Calculated properties

According to TASK, tetragonal ZnBeO₂ (zinc beryllium oxide) in I-42d has a computed excess of the least direct gap over the band gap in TASK of 0.00 eV.
According to TASK, ZrNbWO6(AsO4) in P42 has a computed excess of the least direct gap over the band gap in TASK of 0.03 eV.
According to TASK, tetragonal K₇Mg₆CdH₈F₁₃ in P-4m2 has a computed excess of the least direct gap over the band gap in TASK of 3.05 eV.
At the TASK level, tetragonal Ca₂BeN₂ (calcium beryllium nitride) in I4/mmm shows a computed excess of the least direct gap over the band gap in TASK of 0.04 eV.
According to TASK, orthorhombic AgGa₂AsS₂ in Cmc2₁ has a computed excess of the least direct gap over the band gap in TASK of 0.00 eV.
At the TASK level, rhombohedral AlIrSe₃ (aluminum iridium selenide) in R3m shows a computed excess of the least direct gap over the band gap in TASK of 0.14 eV.
According to TASK, trigonal GaAlGeSiAs₂ in P3m1 has a computed excess of the least direct gap over the band gap in TASK of 0.20 eV.
At the TASK level, tetragonal GaPSe₄ in I-4 shows a computed excess of the least direct gap over the band gap in TASK of 0.40 eV.